Simulation summary

Q: What does LDA on r2SCAN+rVV10 geometries give for a Pca2_1 Hf0.5Zr0.5O2 (101) slab in vacuum (4 cation layers) (polar axis [001], Hf planes alternating with Zr planes, 1×2 cell, 1 × (O²⁻ adsorbed on the + face, O²⁻ removed from the − face) per 74 Å² cell) (remark: not checked against measurements)?
A: The E_rel of the parent crystal (reference: bulk monoclinic P21/c) is 43.3 meV per cation.

Q: What does LDA on r2SCAN+rVV10 geometries give for a T-phase (P42/nmc) HfO2 (112) film with 8 layers of metal ions and vacuum on both sides (indices w.r.t. 3.6×3.6×5.2 Å cell, O swapped for 2 F on both sides, 1× per side per 36 Å²) (remark: not checked against measurements)?
A: The E_rel of the parent crystal (reference: bulk monoclinic P21/c) is 114.6 meV per cation.